First-principles data

Calculations on a neutral Bi_Pd center (site 7 of 7) in Pd14CuBi (Amm2) (32-atom host supercell, chemical potentials taken from the elemental phases) with r2SCAN yield a ΔEf of -0.53 eV. With WC, we obtain for a neutral Y vacancy (site 1 of 3) in Y5Hf3N8 (R-3m) (32-atom cell) a N(E) within ~0.4 eV of EF of 0.132 states/eV per atom. With r2SCAN, we obtain for W2Au10Zn3Pd (Amm2) a formation energy from the elements of 0.15 eV atom⁻¹. With LDA, we obtain for a Si_Al center in Ag2TlAlS4 (I-4) (1/4 substitution) (remark: doubtful: it includes the strain energy of another functional's geometry) a substitutional energy of 1.59 eV. Calculations on a (110)-oriented surface of Sc5Co4Cu (P4/mmm) (film thickness 6.5 Å) with PBEsol yield a specific surface energy of 1.80 J m⁻². With PBEsol, we obtain for a neutral V_Ge center in TiNi6Ge (P4/mmm) (simulation box of 32 atoms) a N(E) within ~0.4 eV of EF of 0.848 states/eV per atom. Calculations on a (101)-oriented surface of Zr2N2O (I4/mmm) (film thickness 7.5 Å) with GAM (remark: doubtful: it includes the strain energy of another functional's geometry) yield a specific surface energy of 0.83 J m⁻². Calculations on a 2D sheet of WMoS3Se (P2/m) (number of layers: 1) with TM (remark: doubtful) yield an electron affinity of 3.76 eV. With PBEsol, we obtain for a (11-20)-oriented surface of CrAlF6 (R-3) (film thickness 5.0 Å) an ionization potential (IP) of 7.48 eV. Calculations on I substituting for Se in Mo2SeTe3 (P2/m) (1 in 4) with r2SCAN+rVV10 yield a unit-cell parameter a of 6.064 Å, a b-axis lattice constant of 3.497 Å, a c-axis length of 14.03 Å, a mean distance between the dopant and its 3 nearest neighbours of 2.761 Å and an atomic volume change ΔΩ/Ω0 of 1.546 %. Calculations on a C_O center (site 5 of 5) in Y2GeO5 (C2/c) (1/20 substitution) with PBEsol yield a calculated energy gap between occupied and unoccupied states of 1.399 eV. With PET-OMat-S+D3(BJ) (machine-learned potential), we obtain for La2TeS2 (Fddd) an atomic volume of 33.6 Å³ per atom. With PBEsol, we obtain for a (100)-oriented surface of PtNi3 (I4/mmm) (film thickness 7.2 Å) a WF of 5.19 eV. With r2SCAN, we obtain for a Mo_W center (site 1 of 2) in Mg3WO6 (R-3) (1/4 substitution) (remark: doubtful) a substitutional energy of 1.25 eV. Calculations on CsNiCl3-type RbCoCl3 with r2SCAN+rVV10 yield a net spin moment of 0.60 μB/atom. With r2SCAN, we obtain for the (10-10) surface of YSc2Al6 (P6/mmm) (6.7 Å film) a specific surface energy of 1.38 J m⁻². With LDA, we obtain for a neutral C_i center in TaPd6Te (P4/mmm) (simulation box of 32 atoms) a N(E) within ~0.4 eV of EF of 0.526 states/eV per atom. With HSE06, we obtain for Hg substituting for In in Sc4InAlN6 (P3m1) (1 in 4) (remark: doubtful) a total spin moment ms of the cell of 0.000 μB and a maximum local spin moment of 0.002 μB. Calculations on a Zn_Ga center in ScCu9Ga2 (C2/m) (1/6 substitution) with r2SCAN yield a unit-cell parameter a of 8.392 Å, a b-axis lattice constant of 4.850 Å, a c-axis length of 8.320 Å, a mean distance between the dopant and its 16 nearest neighbours of 2.873 Å and an atomic volume change ΔΩ/Ω0 of -0.109 %. With PBEsol, we obtain for Ag2Sn3Se8 (C2/m) a softest optical mode frequency at q = 0 (negative if unstable) of 37.05 cm^-1. Calculations on a film, in (110) orientation, of CeC2 (~10 Å thick, outermost Ce replaced by Ca) with HSE06 yield a calculated band-gap energy of 0.00 eV. With LAK, we obtain for HfSnSe2Te2 (P3m1) a N(E) within ~0.4 eV of EF of 0.128 states/eV per atom. Calculations on the (100) surface of Zr3TiO8 (Cmmm) (10.1 Å film) with r2SCAN+D3(BJ)-ATM yield an electron affinity of 4.73 eV. Calculations on a (100)-oriented surface of Ba2Au5Ga (I4mm) (film thickness 13.0 Å) with PBEsol (remark: doubtful: the cells may differ in a second way, such as a distortion that only some of them made, so their differences needn't come from the stated change) yield a WF of 3.90 eV. Calculations on a neutral Sb_As center (site 1 of 2) in Ga7PAs2Sb4 (Imm2) (28-atom host supercell, chemical potentials taken from the elemental phases) with PBEsol+D3(BJ) (remark: doubtful: it includes the strain energy of another functional's geometry) yield a ΔEf of 0.34 eV. With PET-OMAD-S (machine-learned potential), we obtain for a Cd_Ag center in MoPd9Ag2 (P4/mmm) (1/4 substitution) a substitutional energy of -1.01 eV. With HSE06, we obtain for a (100)-oriented surface of CaZrIr2Al (I-4m2) (film thickness 4.2 Å) a calculated band-gap energy of 0.00 eV. With PBEsol, we obtain for Co4Pt4Ni5Rh (Pm) a formation energy from the elements of 0.04 eV atom⁻¹. Calculations on a neutral Ba vacancy (15-fold site) in Ba2YB2O6Cl (P21/m) (48-atom cell, from the pure elements) with PBEsol yield a ΔEf of 9.24 eV. With MS2, we obtain for a neutral Ca_i center in Ca4Mg3 (R-3) (28-atom simulation cell, Ca-rich chemical potentials) (remark: doubtful: it includes the strain energy of another functional's geometry) a ΔEf of 1.21 eV. With r2SCAN+rVV10, we obtain for CoPdNi4 (P4mm) a net spin moment of 0.86 μB/atom. With r2SCAN, we obtain for CsVS2 (C2/c) a unit-cell parameter a of 7.476 Å, a b-axis lattice constant of 12.55 Å, a c-axis length of 5.566 Å, a calculated density of 3.385 g cm⁻³, an average distance from each atom to its closest neighbor of 2.583 Å and a β angle of the conventional unit cell of 111.3 °.